Computed values

InAl4P3As2 (R3m), (11-20) facet, thickness t = 4.0 Å by GGA-PBE -> ionization energy 5.75 eV
CaZnMn4Se8 (F-43m) by MACE-MPA-0 (machine-learned potential) (remark: not the ground state) -> formation energy -0.62 eV per atom
CoAl6 (I4/mmm), (100) surface, 5.6 Å film by GGA-PBEsol -> mean distance to the nearest neighbour 2.572 Å, distance between the film's outermost nuclei 5.595 Å, shortest distance between two atoms 2.395 Å
Ga3Al3N5P (P3m1) by r²SCAN -> density of states within about 0.4 eV of the Fermi level 0.035 states/eV per atom
Fe3Si (triiron silicide) (Fm-3m), (110) facet, thickness t = 3.9 Å by BLYP (remark: doubtful: it includes the strain energy of another functional's geometry) -> surface energy 1.59 J/m²
Cu (copper), (110)-oriented film, ~11 Å thick, outermost Cu replaced by Sb by GGA-PBEsol -> work function 4.04 eV
HfWO4 (P21), (100) surface, 9.8 Å film by GGA-PBE -> ionization energy 4.48 eV
K2AlF5 (potassium pentafluoroaluminate) (P4/mmm) by GGA-PBEsol -> mean electronic relative permittivity 1.872, long-wavelength refractive index (mean over directions) 1.368, birefringence (extraordinary less ordinary index) 0.025
NaOH (sodium hydroxide) (Pbcm), v_H^0, vs. pure elements, 24 atoms/cell by GGA-PBEsol -> formation energy 2.94 eV
SnPbS2 (P4/mmm) by r²SCAN -> volume 25.7 Å³ per atom
Sc3In2GaN6 (C2/m), (010) facet, thickness t = 14.4 Å by r²SCAN -> calculated band gap 0.95 eV
anatase-type tin dioxide by LDA -> bulk modulus 156 GPa; vs observed: SnO2 (P42/mnm): bulk modulus 205 GPa